First-principles data

## silicon contacted by amorphous Ti0.50Si0.50 (sample 10) with B in place of Si at site 2 of plane 4 (4 neighboring Si atoms)
HSE06 + spin-orbit coupling results
segregation energy E_seg from the bulk: -0.6 eV
electron injection barrier shift: 0.930 eV